Calculated properties

Sc$_4$Ag$_2$InAl (space group #166) by PBEsol -> volume per atom 20.0 Å3/atom
Sr2PdCu4Sb3 (space group P-4m2) by SOGGA -> electronic DOS in a window of about ±0.4 eV centered on the Fermi energy 0.306 states/eV per atom
Cu2Al2STe3 (space group C2), Cl substituting for S, 1 in 4 by PBEsol -> ΔE$_{sub}$ 1.76 eV
La$_2$RhSe (space group #166), (11-20) surface plane, 6.2 Å film by r²SCAN -> surface formation energy 1.06 J/m2
La$_3$YSb$_4$ (space group #65) by r²SCAN -> electronic DOS in a window of about ±0.4 eV centered on the Fermi energy 0.122 states/eV per atom
Hf$_3$N (space group #182) by PBEsol -> bulk modulus 166 GPa
Ga$_3$AlN$_2$As$_2$ (space group #8), (0 1 0) surface plane, 3.5 Å film by PBEsol -> calculated lowest direct band-gap energy E$_{dir}$ 2.125 eV
ZrTi$_4$VN$_6$ (space group #1), neutral vanadium-on-Ti antisite defect (site 2 of 4), 36-atom cell by PBEsol -> electronic DOS in a window of about ±0.4 eV centered on the Fermi energy 0.459 states/eV per atom
TaNO (space group C2/m), Ge substituting for Ta (next to 3 N and 3 O), 1 in 12 by r2SCAN+rVV10 -> net μ$_{spin}$ per cell 1 Bohr magnetons, largest on-site spin moment 0.569 Bohr magnetons
ThTa$_2$O$_7$ (space group #2), point defect V$_{\mathrm{Th}}^{×}$, 40-atom cell by BEEF-vdW -> net μ$_{spin}$ per cell 2 Bohr magnetons, largest on-site spin moment 0.498 Bohr magnetons
YSn2 (space group Fddd) by r²SCAN -> calculated bandgap energy 0.00 eV
InGaPSb (space group #24), point defect P$_{\mathrm{Ga}}^{×}$, 32-atom cell by r²SCAN -> average outward breathing displacement of the defect's nearest neighbours 0.000 Å, maximum displacement of a host atom from its unrelaxed position 0.073 Å
MgCd$_2$Zn$_3$O$_6$ (space group #157) by r2SCAN+D3(BJ) -> hole effective mass (harmonic mean over directions) 0.613 m_e
Ac$_2$Cu$_2$O$_5$ (space group #12), (1 1 0) surface plane, 7.8 Å film by r²SCAN -> valence band maximum below the vacuum level 3.47 eV
Zn$_8$SSe$_7$ (space group #160), point defect V$_{\mathrm{Se}}^{×}$ (site 5 of 7), 48-atom cell, from the pure elements by vdW-DF-cx (remark: doubtful: it includes the strain energy of another functional's geometry) -> formation energy E$_f$ 3.40 eV
Cs$_2$NaVO$_4$ (space group #11), (0 1 0) surface plane, 15.3 Å film by HSE06 -> valence band maximum below the vacuum level 6.01 eV
Y$_2$Rh$_2$In (space group #71), (0 1 0) surface plane, 8.7 Å film by HSE06 -> electronic DOS in a window of about ±0.2 eV centered on the Fermi energy 0.519 states/eV per atom
Ti$_3$Ir (space group #225) by PBEsol (remark: without LO-TO splitting) -> highest phonon wavenumber at q = 0 (without LO–TO splitting) 233 1/cm
SrSnO$_3$ (space group #74), point defect Ir$_{\mathrm{Sr}}$, 1 in 8 by r2SCAN+rVV10 (remark: doubtful: the result may have an error that comes from the set-up or the analysis) -> largest on-site spin moment 2.192 Bohr magnetons
Mg$_2$ScPd$_3$ (space group #123), point defect Pd$_{\mathrm{Mg}}^{×}$, 24-atom cell, from the pure elements by PBEsol -> formation energy E$_f$ 0.58 eV
YbNi2Ge2 (space group I4/mmm), (100) surface, 6.0 Å film by HSE06 -> work function φ 3.85 eV
SrMg8Zn4 (space group C2/m), neutral Mg vacancy (12-fold site), 26-atom cell by optB88-vdW -> electronic DOS in a window of about ±0.4 eV centered on the Fermi energy 0.387 states/eV per atom
Al$_4$SnSiTe$_2$ (space group #82) by HSE06 -> volume per atom 28.2 Å3/atom
triclinic CaGe$_2$O$_5$ by DSH -> calculated bandgap energy 6.01 eV
Hg$_2$SSe (space group #122), (1 1 0) surface plane, 6.4 Å film by HISS -> calculated bandgap energy 1.84 eV
AgS$_2$ (space group #69), atomically thin sheet, 2 layers by HSE06+D3(BJ) -> electron affinity χ 5.41 eV
Li3CeBiAs (space group C2/m) by r²SCAN -> electronic DOS in a window of about ±0.4 eV centered on the Fermi energy 1.199 states/eV per atom, spin polarization near the Fermi level 90.62 %, largest on-site spin moment 0.849 Bohr magnetons
Fe$_5$Co$_3$B$_8$ (space group #8), point defect Pt$_{\mathrm{Co}}$ (site 1 of 2), 1 in 6 by PBEsol -> electronic DOS in a window of about ±0.4 eV centered on the Fermi energy 0.717 states/eV per atom, spin polarization near the Fermi level -54.62 %, net μ$_{spin}$ per cell 9.614 Bohr magnetons, largest on-site spin moment 1.281 Bohr magnetons
Mo$_2$CSi (space group #187) by PET-MAD-S 1.6 (machine-learned potential) -> lowest zone-center optical phonon frequency (negative if imaginary) 179.1 1/cm
V$_8$Au (space group #139) by vdW-DF-C09 -> calculated bandgap energy 0.00 eV
Sr2SnO4 (space group Cmce) by PBEsol -> volume per atom 14.8 Å3/atom
PtAgCu$_2$ (space group #166) by PBEsol -> bulk modulus 177 GPa